DFT results

compound  symmetry  case  theory  remark  result
S-covered Rh(100) at a coverage of 10.5 S atoms/nm², starting from the clean surface  -  reaction H2S(g) → S(surface) + H2(g), cell area 1.15 nm²  rev-vdW-DF2//r²SCAN+rVV10  r2SCAN+rVV10 missed its lab check; a rebuilt layer, which a real surface needn't reach; r2SCAN+rVV10's magnetism here may be an artefact  mean reaction energy (from zero up to this coverage) -1.88 eV
amorphous Si3N4 with 4.3 × 10¹⁴ F/cm² and 4.3 × 10¹⁴ NH/cm²  -  etch step (*N)2(*NH)SiF + HF(g) + H2O(g) → (*N)(*NH)SiF2 + *NH + H2O(g) (HF breaking the Si-N back bond (to *N), with H2O as the proton's relay), site: Si, initial bonds: F 1.59 Å, N 1.69 Å, N 1.80 Å, N 1.84 Å, bond broken: 1.80 Å, cell area: 1.16 nm²  rev-vdW-DF2//r²SCAN+rVV10  not checked against measurements; one patch of a glass that a learned potential made; one site of one small amorphous model; the surface is metastable, as it has a lower form  co-adsorption energy of both molecules before reaction (negative if bound) -1.15 eV; reaction energy (from the separated reactants to the separated products, at the best site found) -1.93 eV
Mo(110)/a-SiO2/Mo(110) stack with 1.8 extra O atoms per nm²  -  O atom (bonded to 1 Si at 1.57 Å and 1 Mg at 1.84 Å with an angle of 123°; bonded to the added Mg; 4.6 Å into the amorphous SiO2 from the electrode's outer plane) at Mg on Si's site (3.2 Å into the amorphous SiO2 from the electrode's outer plane) in a stack  r²SCAN ΔSCF  atoms' shifts narrowly missed their lab check; one small model of the interface; the stack has a lower, rebuilt form; includes a wider rearrangement of the stack  core-level O 1s binding-energy shift (relative to the same atom without the defect) -1.45 eV
Bi on Ta's site in amorphous TaB2  -  mean over sites  DFT-r2SCAN  not checked against measurements; a learned potential made the glass; some hops differ from the host atom's; sites were chosen for an easy hop of the host's atom  binding energy to a neighbouring Ta vacancy (positive if they attract) 0.82 eV
amorphous Ga-Zn-O with Ga:Zn = 1:5  -  O atom (bonded to 1 Ga and 3 Zn; 2.95 Å from the defect) at an O vacancy (charge +2; the missing O was bonded to 1 Ga and 3 Zn; nearest metals Zn at 2.3 Å, Zn at 2.4 Å, Zn at 2.5 Å, Ga at 3.1 Å and Zn at 3.4 Å)  HSE06 on r²SCAN geometries  such values missed their lab check; a learned potential made the glass; includes a lasting rearrangement of the glass  quadrupole coupling C_Q of ¹⁷O 4.44 MHz
amorphous form of Ga2O3  -  Ga atom (bonded to 4 O and 1 H; to 5 O without the defect; 1.81 Å from the defect) at an O vacancy holding one H (charge +1; as H on metal; the missing O was bonded to 3 Ga; nearest metals Ga at 1.7 Å, Ga at 1.9 Å, Ga at 2.3 Å, Ga at 3.0 Å and Ga at 3.7 Å)  DFT-r2SCAN  such values missed their lab check; a learned potential made the glass  quadrupole coupling C_Q of ⁷¹Ga -15.2 MHz; field-gradient asymmetry η 0.85
Pt(111)-(2×2) with 0.25 ML of O in fcc sites  -  surface Pt atom (bonded to 9 Pt, and to C of the adsorbate; 1.0 Å below the adsorbate-free surface's top heavy atom; one of 2 alike) beside the adsorbed product of the step Ru(dmbd)(CO)3 → Ru(dmbd)(CO)2* + CO* (dmbd = 2,3-dimethylbutadiene), at a coverage of 0.94/nm²  r²SCAN+rVV10  the program warned about the relaxation's electronic state; the product may have lower forms  shortest bond length Pt-Pt 2.77 Å; longest bond length Pt-Pt 2.92 Å; bond length Pt-C (to the adsorbate) 2.03 Å
Al(111) with Ga in a quarter of its top layer  -  -  RPBE  the added element's arrangement is assumed  work function 3.94 eV
one calcium atom on an unsupported 1T-phase HfSe2 monolayer with one selenium vacancy on the upper side  -  -  rev-vdW-DF2 on r²SCAN+rVV10 geometries  the same calculation in r2SCAN+rVV10 missed its lab check; may not be converged  energy relative to the free atom (at the transition state for passing through) -0.06 eV; energy relative to an adatom on the pristine sheet (at the transition state for passing through) 3.18 eV
C  Fd-3m  Ge on C's site next to Mg on C's site, charge +1, spin 1/2, about Cs symmetry, nucleus: C with 4 C at 1.48 to 1.57 Å, 1.48 Å from the atom with the most spin, mean of 2 alike  PBEsol on HSE06 geometries  -  isotropic ¹³C hyperfine coupling a -7.42 MHz; axial ¹³C hyperfine coupling b (A∥ = a + 2b) 2.36 MHz; net spin on the atom (in its Voronoi cell) 0.012 electrons
wurtzite AlN  P63mc  substitutional vanadium impurity at the Al site, charge -1, spin 3/2, about C1 symmetry, nucleus: V with 4 N at 2.06 to 2.11 Å, part of the defect and with the most spin  r²SCAN on HSE06 geometries  -  net spin on the atom (in its Voronoi cell) 2.508 electrons
GaAs  F-43m  As on Ga's site at the perfect screw dislocation, Burgers vector 1/2⟨110⟩, line along ⟨110⟩, core structure: glide set, reconstructed with a double period, one defect per 16.0 Å of line  dielectric-dependent r²SCAN hybrid on r²SCAN geometries  the same calculation in r2SCAN missed its lab check in Si  binding energy to the dislocation (positive if they attract, Fermi level at mid-gap, charge 0 at the core and +1 in the bulk) 1.35 eV
4H-SiC  -  point defect Pt_Si, 4H polytype, charge +1, spin 1/2, on the hexagonal site of Si, about Cs symmetry, nucleus: Pt with 4 C at 2.01 to 2.07 Å, part of the defect and with the most spin  PBEsol on HSE06 geometries  -  net spin on the atom (in its Voronoi cell) 0.273 electrons
adsorbate-free AlAs(110)  -  reaction H2S(g) → SH* + H* (dissociative adsorption; SH goes to the Al atom and H to the As atom) at two bonded surface atoms (bare Al and bare As), simulation cell of area 1.36 nm²  r²SCAN+rVV10  -  change in the cell's outward dipole (at the transition state, from the surface before the step) -0.02 e Å; change in the cell's outward dipole (with the products adsorbed, from the surface before the step) -0.17 e Å
hydroxyl-terminated α-Al2O3(0001) (15.3 μ-OH/nm²)  -  band of the O-H stretch of OH bonded to two Al (2 modes per cell) at the reacting site after the step O-H* + O-SiMe2(NMe2)* → (O)2SiMe2* + HNMe2 (earlier: SiMe2(NMe2)2 binds at O-H and loses NMe2 as HNMe2), simulation cell of 1.4 nm²  r²SCAN+rVV10  not checked against measurements; the product may have lower forms  infrared intensity (per cell, field normal to the surface) 21 km/mol
amorphous mixed oxide of indium, gallium and zinc in the atomic proportions 2:3:1  -  In atom (bonded to 6 O; 2.48 Å from the defect) at interstitial H (charge +1; as a hydroxyl; nearest metals Ga at 2.4 Å, In at 2.5 Å, Ga at 2.5 Å, Ga at 2.8 Å and Ga at 3.0 Å)  LAK on r²SCAN geometries  such values missed their lab check, which had only other elements; a learned potential made the glass; includes a lasting rearrangement of the glass  quadrupole coupling C_Q of ¹¹⁵In 201 MHz
α-cristobalite SiO2(101) with a single-silanol density of 4.9 nm⁻²  -  band of the Hf-N stretch of N bonded to two C and Hf (mixed with the rock of CH3 bonded to C; the highest in wavenumber of 3 such; one mode per cell) at the reacting site after the step O-H* + Hf(NEtMe)4 → O-Hf(NEtMe)3* + HNEtMe, simulation cell of 1.6 nm²  r²SCAN+rVV10  such values missed their lab check in r2SCAN+rVV10; the product may have lower forms  harmonic wavenumber 570 cm-1; harmonic wavenumber with D in place of H 495 cm-1
a single W adatom on Ti(0001)  -  -  DFT-PBEsol  the program warned about an electronic state; functionals disagree on its spin  distance to the nearest Ti atom (at its lowest site) 2.38 Å; height above the clean surface's outermost atom (at its lowest site) 1.54 Å; magnitude of its Hirshfeld spin moment (at its lowest site) 0.01 μB
reactant complex of the gas-phase reaction Ru(cyclo[CHCHCHCHN])(EtCp) + SiF(OSiH3)3 → Ru(cyclo[CHCHCHCHN])F + Si(OSiH3)3(cyclo[C(CH2CH3)CHCHCHCH])  -  singlet; second reactant: a molecular model of a fluoride; surface modeled: silica  PW6B95-D3(BJ)//ωB97X-D3(BJ)  not checked against measurements  enthalpy at 298 K relative to the separated reactants -41.7 kJ/mol
tetragonal BaTiO3  P4mm  point defect Ni_Ba  DFT-HSE06  the perfect host is probably unstable at 0 K; less sure for a partly filled d or f shell; the host's gap is unsure; this method missed its lab check  transition level below conduction band (0/-1) 0.27 eV
hydroxylated rutile SnO2(110), with 4.7 terminal OH and 4.7 bridging OH per nm²  -  C atom (in CH3O3S; bonded to 3 H and S) of the adsorbed product of the step OH* + MeSO3H → O3SMe* + H2O, coverage 0.78 per nm²  r²SCAN ΔSCF on r²SCAN+rVV10 geometries  its lab check passed, but had no case like this; the product may have lower forms  core-level C 1s binding energy (from the vacuum level of the adsorbate-free surface, calibrated to one measured line) 290.68 eV
bixbyite Dy2O3  -  point defect Ti_i, μi = μi(pure element) for every species  DFT-HSE06  a lower state may be missing; a hybrid suits this metal reservoir poorly; the guest's 4f shell is frozen; not checked against measurements  formation energy with Fermi level at valence band top (charge -2) 14.56 eV
GaN(0001) with three Cl for every four top Ga atoms  -  one impact of a neutral 35 eV Ar atom, normal incidence, aimed 0.1 Å from the highest atom (Cl), path passing 0.13 Å from Cl 2.1 Å above the top and 0.40 Å from Ga at the top, slab at 0 K  r²SCAN molecular dynamics  not checked against measurements; one trajectory, not a mean  kinetic energy of the reflected Ar 2.35 eV; share of its energy that the reflected Ar keeps 6.7 %; exit angle of the reflected Ar (from the normal) 34 degrees; scattering angle of the reflected Ar (from its incident direction) 146 degrees
bare Co(0001) slab  -  O atom (in C11H10Co2O5; bonded to C, and to Co of the surface; one of 3 alike) of the adsorbed product of the step CCTBA → CO* + C11H10Co2O5* (CCTBA dissociates at its Co-C bond), at a coverage of 1.19/nm²  PBEsol ΔSCF on r²SCAN+rVV10 geometries  not checked against measurements; the product may have lower forms  core-level O 1s binding-energy shift (relative to O bonded to C in gaseous CCTBA, after adding the adsorbate-free surface's work function) -3.29 eV